DFT results

## model 4 of SiO$_2$ on polar 4H-SiC surfaces, C atom (bonded to 1 C at 1.65 Å and 3 Si at 1.88 to 1.95 Å; 1.2 Å from the defect's centre; 1.3 Å into the 4H-SiC from the interface at the Si face (0001) of 4H-SiC) at a regular C-C bond with added 2 H (charge +2; 0.1 Å into the 4H-SiC from the interface at the Si face (0001) of 4H-SiC) in a stack
PBEsol ΔSCF on HSE06 geometries results
remark: atoms' shifts narrowly missed their lab check; one small model of the interface; a bond of the stack has broken; the named bond stays whole, and another breaks
C 1s core-level shift (CLS) referenced to the average binding energy inside the 4H-SiC with the defect absent: 1.72 eV
C 1s core-level shift in the initial-state approximation, relative to the average for atoms inside the 4H-SiC in the absence of the defect: 1.67 eV
final-state contribution to the C 1s core-level shift relative to the mean line inside defect-free 4H-SiC: 0.05 eV

## amorphous In-Ga oxide (In:Ga = 1:2), In atom (bonded to 6 O; to 5 O without the defect; 3.65 Å from the defect) at an O vacancy holding one H (charge -1; as H on metal; the missing O was bonded to 1 In and 2 Ga; nearest metals Ga at 1.8 Å, In at 2.1 Å, Ga at 2.4 Å, In at 3.0 Å and Ga at 3.6 Å)
r²SCAN results
remark: not checked against measurements; a learned potential made the glass; it may ionize in a larger cell; metals trap two of the electrons, and in HSE06 such forms are almost never as stable as charge +1; without the cell's charged background, about 0.2 eV higher per unit of positive charge; with the core hole its sign may differ
In 1s binding energy shift in the initial-state approximation, relative to the In mean in the pristine film: -0.13 eV
In 1s binding energy shift in the initial-state approximation, relative to the same atom without the defect: -0.06 eV

## single Sb adatom at a close-packed step of fcc Co(100)
transition-state theory on r2SCAN+rVV10 with RPBE's prefactor results
remark: this method missed its lab check on barriers; the prefactor is assumed, and may be tenfold off
step-edge exchange rate per path for adatom descent at 25 °C: 0.083 s⁻¹
step-edge exchange rate per path for adatom descent at 100 °C: 41 s⁻¹
step-edge exchange rate per path for adatom descent at 250 °C: 49000 s⁻¹
step-edge exchange rate per path for adatom descent at 400 °C: 2.5e+06 s⁻¹

## AlN(10-10) slab whose top Al atoms each carry one NH$_2$ and whose top N atoms each carry one H, recoil ejection of NH2 from the surface, surface-normal impulse toward the vacuum on all of NH$_2$, linked to the slab by 1 N–Al bond, its N located 0.77 Å below the uppermost atom, 0.93 nm² cell at 0 K
r²SCAN results
interatomic distance in the N–Al bond to the surface before momentum transfer: 1.83 Å
mean r(N-H) in the group before the kick: 1.02 Å
net charge of the group from Bader analysis before the impulse: -0.79 e
net atomic charge from Bader analysis of the N atom about to be kicked: -1.62 e
average QTAIM charge of the Al atoms directly bonded to it before the impulse: 2.40 e

## isolated In(ads) at step B (triangular microfacet) of Rh(111)
transition-state theory on r2SCAN+rVV10 with PBEsol's prefactor results
remark: this method missed its lab check on barriers; the slab's magnetism may be an artefact
Γ$_{hop}$ per path on the terrace at 25 °C: 4.5e+10 s⁻¹

## bare SnO$_2$(110) in the rutile structure, ordered monolayer of the sulfonic acid C18H38O3S (R-SO3H → RSO3* + H*, R = octadecyl, H* on a surface anion), 1-molecule cell, 2.33 molecules/nm²
rev-vdW-DF2 results
remark: sensitive to the slab's thickness
number of gauche torsions along the tails, N$_g$: 0 per cell
average number of molecule–surface bonds: 2 per molecule
average O(molecule)–Sn(surface) bond distance: 2.17 Å

## wurtzite GaN in P63mc, B on Ga's site next to O on N's site, charge +1, Cs symmetry
RPBE at r2SCAN's lattice results
mean B–N distance (defect B to 3 N neighbours): 1.530 Å
mean O–Ga distance (defect O to 3 Ga neighbours): 1.945 Å

## reaction Ir(C2H4)2(Cp)* → Ir(C2H4)(Cp)* + C2H4* on Ir(211) precovered with 4.4 CO per nm², simulation cell of 1.82 nm² in the surface plane
optB88-vdW//rev-vdW-DF2 results
remark: the same calculation in rev-vdW-DF2 missed its lab check on clean surfaces' barriers; an adsorbate's ring lies on the surface, and has nearly left its metal; the barrier may be far too high, as the path may not begin at the reactant's lowest pose
activation energy from the adsorbed reactant: 0.93 eV
reverse activation energy relative to the separately adsorbed products: 2.07 eV

## Ge-O bond breaking by F⁻(aq) in GeO modeled as a Ge(OH)-OGeOH cluster, 3 additional explicit water molecules, 1 M etchant, associative mechanism
r2SCAN-D4/SMD//B3LYP-D4 results
remark: this method missed its lab check
Gibbs energy of the fourth transition state relative to the separated reactants (Ge-F forms and Ge-O breaks, 25 °C): 31.7 kJ/mol
Gibbs free energy change from the separated reactants to the product complex at 25 °C: -32.4 kJ mol⁻¹

## aqueous-phase hydrolysis of the W-O linkage by water in the WO$_2$(OH)-OWO$_2$OH cluster representing WO$_3$, pure-water hydrolysis, 3 explicit water molecules added
ωB97M-V/SMD//B3LYP-D4 results
remark: this method missed its lab check; the change with temperature is unreliable; the metal has fewer neighbors than in many solids, so may react far more easily than its film; the metal may hold too few waters; ωB97M-V's barriers on metals are below measured ones; forms with a further bridge, which can be much lower, were left out
maximum Gibbs energy rise from the reactants or any minimum to a later transition state at 80 °C: 36.9 kJ mol⁻¹
log₁₀(k$_{TST}$/s⁻¹) per bond (pure H₂O, 80 °C): 7.4
maximum Gibbs energy rise from the reactants or any minimum to a later transition state at 160 °C: 39.6 kJ mol⁻¹
log₁₀(k$_{TST}$/s⁻¹) per bond (pure H₂O, 160 °C): 8.2

## In-Zn-O in the amorphous phase (In:Zn at. ratio 1:2), O atom (neighbours Zn at 1.92 Å (which has 4 O), Zn at 2.13 Å (5 O), In at 2.19 Å (6 O), In at 2.24 Å (5 O)), defect-free, melt-quenched sample 4, broadened by 1 eV, energy scale aligned to the experimental peak of ZnO
r2SCAN with half a core hole results
remark: not checked against measurements; a learned potential made the glass
O K-edge absorption cross section at the 1st of 4 peaks: 1.14 Mb
oxygen K-edge photoabsorption cross section at peak 2 of 4: 0.70 Mb
σ$_{abs}$ at the 3rd of 4 O K-edge peaks: 0.81 Mb
O K-edge absorption cross section at the 4th of 4 peaks: 0.46 Mb

## amorphous In-Ga-Zn-O (In:Ga:Zn = 3:2:1), O atom (neighbours Ga at 1.86 Å (which has 4 O), In at 2.11 Å (5 O), In at 2.20 Å (6 O)), defect-free, melt-quenched sample 5, broadened by 1 eV, energy scale aligned to the experimental peak of ZnO
LAK with a full core hole on r2SCAN geometries results
remark: not checked against measurements; a learned potential made the glass
O K-edge absorption cross section at the 1st of 4 peaks: 1.18 Mb
oxygen K-edge photoabsorption cross section at peak 2 of 4: 0.84 Mb
σ$_{abs}$ at the 3rd of 4 O K-edge peaks: 0.41 Mb
O K-edge absorption cross section at the 4th of 4 peaks: 0.37 Mb

## Nb in Im-3m, sheared along [1-10] on (110), cell otherwise free to relax
r²SCAN results
remark: this method missed its lab check; in r2SCAN an instability sets in before the peak
ideal shear strength (ISS) taken as the first peak in true stress: 9.15 GPa
theoretical strength as a fraction of the shear modulus (τ$_{th}$/μ): 0.152

## chlorine incorporated in place of oxygen in an amorphous In-Zn-O network (In-to-Zn ratio of 1 to 5), at an O site with original In–O bond lengths of 2.04, 2.08 and 2.13 Å, E$_F$ at the CBM, referenced to ½Cl$_2$ and ½O$_2$
r²SCAN results
remark: a learned potential made the glass; not checked against measurements; one site in one model
charged-state formation energy (q = +1): 0.70 eV

## amorphous HfO$_2$ sandwiched between TaN(001) electrodes with 4.8 additional O atoms/nm², Hf atom (bonded to 6 O at 1.97 to 2.37 Å and 1 N at 2.19 Å; 2.2 Å from the defect's centre; 2.7 Å into the amorphous HfO2 from the electrode's outer plane) at an O vacancy (2.0 Å into the amorphous HfO2 from the electrode's outer plane) in a stack
r2SCAN ΔSCF results
remark: atoms' shifts narrowly missed their lab check; one small model of the interface; the stack has a lower, rebuilt form; includes a wider rearrangement of the stack; atoms move off their sites; a final state screened by an electron from the metal, up to 1 eV under the poorly screened one; the oxide's binding energies are probably too high
shift in Hf 4f core-electron binding energy (CEBE) on going from HfF$_4$ gas (vacuum-level zero) to the solid (Fermi-level zero): -8.63 eV

## indium phosphide InP, complex of O replacing P and O replacing P, charge +2, C2v symmetry, local vibrational mode: the 3rd highest of 6, shared by the defect's O and O
PBEsol at r2SCAN's lattice results
remark: the structure may be metastable in r2SCAN
harmonic mode frequency ω (64-site supercell, Brillouin zone sampled at one point): 370 1/cm